{"formula": "Ti at the Σ11 (113)[1-10] symmetric tilt grain boundary in fcc Cu", "case": "substituting for Cu, 4.72 solute atoms per nm²", "xc": "LAK + Landauer transport", "remark": "the same calculation in r2SCAN missed its lab check on pure metals' clean boundaries; may not be converged", "Δγ_GB (specific resistance change from the clean GB) [fΩ m²]": 0.695, "area-specific resistance [fΩ m²]": 0.762, "R̄ [%]": 46.3, "Landauer conductance divided by cross-sectional area [×10¹⁵ S/m²]": 0.6077}